DFT results

Q: What does DFT (PBEsol) give for monoclinic TiSi2O6 [No. 5] (-0.8% uniaxial strain along [010]) (remark: doubtful)?
A: The mean electron mass is 6.22 electron masses.